Calculated properties

WC run on Ta2NiAu in P4mm, No. 99 (remark: doubtful: it includes the strain energy of another functional's geometry) finished: E_f = -0.1 eV/atom
DFT (LDA) run on V4WRu in Cmmm, No. 65 (remark: doubtful: it includes the strain energy of another functional's geometry) finished: E_f = -0.2 eV/atom